First-principles data

| crystal | system | theory | remark | result |
|---|---|---|---|---|
| clean molybdenum (110) surface | MoO2Cl2 adsorbed on a full inhibitor layer of methanesulfonic acid (bound by MeSO3H → CH3SO3* + ½ H2; 5.9 per nm²), 1.54 nm² periodic slab model | rev-vdW-DF2//r2SCAN+rVV10 | not checked against measurements | non-dissociative adsorption energy (negative if bound) -0.78 eV |
| HNMe2 adsorbed on a free monolayer of MoS2 | molecular adsorption, coverage 0.72 nm⁻² | RPA+rSE@PBEsol//r2SCAN+rVV10 | not checked against measurements | adsorption energy, negative when adsorption is favourable -0.44 eV |